First-principles data

As4S5Se, atomically thin sheet / r²SCAN / electron affinity: 3.68 eV
diamond-cubic Ge in Fd-3m, (001) surface, 7.1 Å film, hydrogen-capped / optB88-vdW (remark: doubtful: it includes the strain energy of another functional's geometry) / surface energy relative to the bulk and H2 molecules: 0.589 J/m²
tetragonal BiLa4Sb(100) surface in I4mm, tetragonal, film 4.7 angstroms in thickness / GGA-PBE / density of states within about 0.2 eV of the Fermi level: 2.051 states/eV per atom
PdNiSi2 in P21/m / GGA-PBEsol / volume: 13.3 Å³/atom